DFT results

* trigonal AlInNSb [P3m1, No. 156]: PBE (remark: doubtful) density of states N(E) averaged over approximately EF ± 0.2 eV 0.193 states/eV per atom, mean carrier speed at the Fermi energy 5.148 10⁵ m/s